| Compound | Case | Method | Remark | Result |
|---|---|---|---|---|
| glassy SiO2 of low density | one Cl2 molecule, at one supercell's bottleneck, ringed by 9 Si and 9 O atoms and centred 2.82 Å from the nearest atom of the empty host, with a closest Cl–O contact of 2.96 Å | r2SCAN+rVV10 | not checked against measurements; the glass is a bond-switching model | overall permeation barrier along the optimal minimum-energy path (MEP) through the glass, referenced to the isolated gas species -0.10 eV; energy barrier for diffusion along the easiest path through the glass (highest point minus lowest-energy site) 0.41 eV; ΔE_ZPE for the barrier to permeation 0.03 eV |
| amorphous phase of InGaZnO4 (3 K/ps quench) | O atom (bonded to 1 In, 1 Ga and 1 Zn; 3.03 Å from the defect) at an O vacancy holding two H (charge +2; as one H on metal and a hydroxyl; the missing O was bonded to 1 In, 1 Ga and 2 Zn; nearest metals Ga at 1.9 Å, Zn at 2.1 Å, Zn at 2.5 Å, In at 2.6 Å and Ga at 3.5 Å) | HSE06 on r2SCAN geometries | such values missed their lab check; a learned potential made the glass; includes a lasting rearrangement of the glass | C_Q(¹⁷O) 5.83 MHz |